Calculated properties

BaCoGa6 in P4/mmm, Zn_Ga defect (next to 5 Ga), 16.7% Zn / HISS / density of states within about 0.4 eV of the Fermi level 0.361 states/eV per atom
(001) Ni2SeTe2 surface in P-1, 19.9 Å film / HSEsol / work function 4.94 eV
(110) CaGa2Ni surface in Cmcm, 7.4 Å film / r²SCAN+SOC (remark: doubtful: it includes the strain energy of another functional's geometry) / surface energy 1.22 J/m²
In2O5Si in P-1, Mg_In defect (site 4 of 4), 1 in 8 / r²SCAN / substitution energy -0.06 eV
AlCrO2Zr6 in Amm2 / HSE / density of states within about 0.4 eV of the Fermi level 0.510 states/eV per atom / shear modulus (Hill average) 90.28 GPa / Young's modulus (Hill average) 225.5 GPa / highest zone-centre vibration of the computed cell 397.0 cm⁻¹ / Poisson's ratio (Hill average) 0.249 / longitudinal speed of sound in a polycrystal 6.431 km/s
MoNb2Si8W in Cmm2, neutral W_Si defect (next to 1 Mo, 4 Nb and 5 Si), 36-atom cell, from the pure elements / optB88-vdW (remark: doubtful: it includes the strain energy of another functional's geometry) / defect formation energy 2.58 eV
NiRhSi2 in P4mm, Co_Ni defect, 25% Co / DFT-LDA / density of states within about 0.4 eV of the Fermi level 0.523 states/eV per atom
GeNbSc in I4/mmm, neutral v_Sc defect, 30-atom cell / BEEF-vdW / density of states within about 0.4 eV of the Fermi level 0.826 states/eV per atom
ZnMoO4 (zinc molybdate) in C2/c, two-dimensional (2D) nanosheet, 1 layer / HSE / electron affinity 4.28 eV
(11-20) GaHf2N surface in R3m, 4.8 Å film / PET-MAD-S 1.6 (machine-learned potential) / surface energy 2.03 J/m²
(100) AlPd5Zn2 surface in I4/mmm, 8.0 Å film / HSE / theoretical band gap 0.00 eV
(111) Pb3Yb surface in Pm-3m, 11.1 Å film / HSE (remark: doubtful: it includes the strain energy of another functional's geometry) / surface energy 0.45 J/m²
(100) ordered In0.2Al0.8N surface in I-4, 10.6 Å film / MGGAC / ionization potential 6.19 eV
Al4Ge2La2Ni in I4/mmm, Sr_La defect, 1 in 8 / optPBE-vdW / density of states within about 0.4 eV of the Fermi level 0.462 states/eV per atom
(110) S4Sc5Si surface in I4/m, 17.5 Å film / r²SCAN / mean distance to the nearest neighbour 2.563 Å / distance between the film's outermost nuclei 16.71 Å / shortest distance between two atoms 2.426 Å
MoNi6Sc in Pmm2, Mn_Mo defect, 1 in 4 / GGA-PBEsol / density of states within about 0.4 eV of the Fermi level 0.907 states/eV per atom / spin polarisation near the Fermi level 1.12 % / net spin moment of the cell 3.969 μB / largest spin moment on one atom 3.007 μB
BaMnIn3 in Pm-3m / PET-OMat-S (machine-learned potential) / shear modulus (Hill average) 29.55 GPa / Young's modulus (Hill average) 73.08 GPa / elastic constant C11 132.1 GPa / elastic constant C12 3.32 GPa / elastic constant C44 16.48 GPa / Poisson's ratio (Hill average) 0.237
F3In2O3TlW in R3 / r²SCANh / onset of strong absorption (10 per μm) 3.366 eV / reflectance at 589 nm 16.42 % / refractive index at 589 nm 2.362 / extinction coefficient at 589 nm 0.000 / refractive index at 193 nm 1.555 / extinction coefficient at 193 nm 1.145
Al5Ba3SnSr2 in P-6m2, Hg_Al defect (4-fold site), 1 in 20 / SG4 / density of states within about 0.4 eV of the Fermi level 0.492 states/eV per atom
PoS3Sr4 in Pm-3m / r²SCAN / mean electron mass 0.39 electron masses
Ru2CoNi in P-6m2, (11-20) surface, 6.5 Å film / PET-OMat-S (machine-learned potential) / surface energy 2.64 J/m²
Hf2N6Nb3Ta in P3m1 / r²SCAN / density of states within about 0.4 eV of the Fermi level 0.250 states/eV per atom
RuZn4Cd2 in I4/mmm / GGA-PBEsol / longitudinal speed of sound in a polycrystal 4.521 km/s / transverse speed of sound in a polycrystal 2.384 km/s / elastic Debye temperature 311.5 K
(10-10) AlMo4Nb2Ti surface in R-3m, 5.2 Å film / HSE (remark: doubtful: it includes the strain energy of another functional's geometry) / surface energy 2.69 J/m²